First-principles data

DFT (LDA) predicts that Hf$_{4}$Fe$_{3}$Ir intermetallic (space group No. 123) has an E$_{MCA}$/V (easy axis positive) of 0.011 MJ/m³, a M$_{orb}$ for the most magnetic atomic species of 0.012 Bohr magnetons, a ν$_{VRH}$ of 0.365, a longitudinal acoustic velocity (polycrystalline average) of 4.386 km/s, an aggregate shear-wave velocity V$_{S}$ of 2.020 km/s and a Debye temperature from elastic constants of 274.6 K. DFT (LDA) gives Fe$_{6}$SiGe (space group No. 115) (SL with (m, n) = (2, 2)) an E$_{MCA}$/V (easy axis positive) of -0.001 MJ/m³, a M$_{orb}$ for the most magnetic atomic species of 0.046 Bohr magnetons, a ν$_{VRH}$ of 0.302, a longitudinal acoustic velocity (polycrystalline average) of 6.433 km/s, an aggregate shear-wave velocity V$_{S}$ of 3.424 km/s and a Debye temperature from elastic constants of 515.0 K. DFT (LDA) gives Nb2Fe (space group I4/mmm) an E$_{MCA}$/V (easy axis positive) of -0.100 MJ/m³, a M$_{orb}$ for the most magnetic atomic species of 0.017 Bohr magnetons, a ν$_{VRH}$ of 0.415, a longitudinal acoustic velocity (polycrystalline average) of 5.447 km/s, an aggregate shear-wave velocity V$_{S}$ of 2.072 km/s and a Debye temperature from elastic constants of 284.8 K.